According to MS-PBEl, AuNbTa4 (space group Amm2, No. 38) has a calculated band gap of 0.00 eV.
According to SOGGA11, ZrIn4Te4 (space group P-1, No. 2) has a calculated band gap of 0.00 eV.
According to DFT-HSE06, SnCl2 (space group C2/m, No. 12) has a calculated band gap of 2.78 eV. Measurements on SnCl2 (Pnma) find a band gap of 3.9 eV.
According to DFT-HSE06, the Cu2Au7 (10-10) surface (space group P-62m, No. 189) (20.0 Å thick layer) has a calculated band gap of 0.00 eV.
At the LDA+U level, the Tl3Tb (111) surface (space group Pm-3m, No. 221) (5.4 Å thick layer) (remark: not the ground state) shows a calculated band gap of 0.00 eV.
At the DFT-HSE06 level, BaSrAu2Sn (space group C2) shows a calculated band gap of 0.00 eV.
At the sX-LDA level, the TlAgI2 (101) surface (space group I4/mcm, No. 140) (11.1 Å thick layer) shows a calculated band gap of 2.61 eV.
At the DFT-HSE06 level, RbBrF2 (space group R-3m, No. 166) shows a calculated band gap of 4.63 eV.
At the DFT-HSE06 level, AgPd2Zr (space group P4/mmm, No. 123) shows a calculated band gap of 0.00 eV.
According to HSE06+D3, BiScSb2Se6 (space group Cm, No. 8) has a calculated band gap of 1.20 eV.
At the rVV10 level, NbSn2Se5S (space group Cm) shows a calculated band gap of 0.00 eV.
According to DFT-r2SCAN, the AuCr4GeC2 (11-20) surface (space group P-6m2, No. 187) (4.3 Å thick layer) has a calculated band gap of 0.00 eV.